Computed values

[DFT-PBEsol] 3R-CuRhO2, (0001)-plane biaxial strain: +1.5%: strain normal to the (0001) plane = -1.196 %
[DFT-PBEsol] ordered HgSe0.25Te0.75 (R3m), (0001)-plane biaxial strain: -3%: strain normal to the (0001) plane = 2.610 %
[DFT-PBE] ZnIn2SiO6 (R-3), (0001)-plane biaxial strain: +2%: strain normal to the (0001) plane = -0.932 %
[DFT-PBEsol] Al3P2As (P3m1), (0001)-plane biaxial strain: -1.6%: strain normal to the (0001) plane = 0.910 %
[DFT-PBE] Pb3C2Ge (P3m1), (0001)-plane biaxial strain: +0.75%: strain normal to the (0001) plane = -0.467 %
[DFT-PBEsol] In3NAsSb (P3m1), (0001)-plane biaxial strain: +0.8%: strain normal to the (0001) plane = -0.526 %
[DFT-PBE] Al3V3N8 (R-3m), -3% biaxial strain in the (0001) plane: strain normal to the (0001) plane = 2.571 %
[PBE+D3(BJ)] NbSSe (R3m), (0001)-plane biaxial strain: -1.6%: strain normal to the (0001) plane = 0.389 %
[DFT-PBEsol] Fe2InO4 (R-3m), -3% biaxial strain in the (0001) plane: strain normal to the (0001) plane = 3.299 %
[DFT-PBE] AlBN2 (P3m1), (0001)-plane biaxial strain: -3%: strain normal to the (0001) plane = 0.845 %
[DFT-PBE] In7P5As2 (R3m), +1% biaxial strain in the (0001) plane: strain normal to the (0001) plane = -0.544 %
[PBE+D3(BJ)] Sn3SSe5 (P3m1), (0001)-plane biaxial strain: -1%: strain normal to the (0001) plane = 1.072 %
[DFT-PBEsol] Fe5Co4Ni (R-3m), (0001)-plane biaxial strain: +1.5%: strain normal to the (0001) plane = -0.816 %
[DFT-PBEsol] ordered SnS1.75Se0.25 (R3m), (0001)-plane biaxial strain: +1.2%: strain normal to the (0001) plane = -0.526 %
[DFT-PBE] KScO2 (R-3m), (0001)-plane biaxial strain: +0.8%: strain normal to the (0001) plane = -0.307 %
[PBE+D3(BJ)] 1T-PtSe2 (P-3m1), (0001)-plane biaxial strain: +2%: strain normal to the (0001) plane = -2.600 %
[r²SCAN+D3(BJ)] ordered GaSe0.75S0.25 (P3m1), (0001)-plane biaxial strain: -1.5%: strain normal to the (0001) plane = 0.695 %
[DFT-PBE] MgCdSTe (P3m1), +1% biaxial strain in the (0001) plane: strain normal to the (0001) plane = -0.802 %
[DFT-PBEsol] GaBP2 (P3m1), (0001)-plane biaxial strain: +0.8%: strain normal to the (0001) plane = -0.207 %
[PBE+D3(BJ)] α-MgCl2 (R-3m), (0001)-plane biaxial strain: +3%: strain normal to the (0001) plane = -1.983 %
[DFT-PBE] AlGa3O6 (R3), +3% biaxial strain in the (0001) plane: strain normal to the (0001) plane = -1.840 %
[DFT-PBEsol] AgAu3O2 (R-3m), -1.5% biaxial strain in the (0001) plane: strain normal to the (0001) plane = 2.322 %
[DFT-r2SCAN] HfTiCSi (R3m), (0001)-plane biaxial strain: +1.5%: strain normal to the (0001) plane = -1.473 %
[PBE+D3(BJ)] In8TeSSe6 (R3m), (0001)-plane biaxial strain: -1%: strain normal to the (0001) plane = 0.746 %